DFT results

bare Ru(0001), Ga atom (in C2H6Ga; bonded to 2 C, and to 3 Ru of the surface) of the adsorbed product of the step GaMe3 → GaMe2* + Me*, coverage 0.99 per nm²
functional: r2SCAN+rVV10
remark: the product may have lower forms
d_min(Ga–C): 1.98 Å
max. Ga-C bond distance: 1.99 Å
shortest Ga–Ru bond length to the surface: 2.57 Å
longest Ga–Ru(surf) bond length: 2.95 Å
z − z(top heavy atom of the adsorbate-free surface): 2.2 Å